Simulation summary

| compound | symmetry | case | method | remark | isotropic ⁴⁷Ti hyperfine coupling a [MHz] | axial ⁴⁷Ti hyperfine coupling b (A∥ = a + 2b) [MHz] |
|---|---|---|---|---|---|---|
| rutile titanium dioxide | P42/mnm | Mo_Ti, charge 0, spin 1, about C2h symmetry, nucleus: Ti with 6 O at 1.93 to 1.98 Å, 3.58 Å from the atom with the most spin, mean of 2 alike | PBEsol on HSE06 geometries | hardly checked against measurements for such a metal | -1.15 | -0.39 |